Computed values

Li₂GeSiS₄ (Fmm2) / r²SCAN (remark: doubtful) / me* 0.36 m_e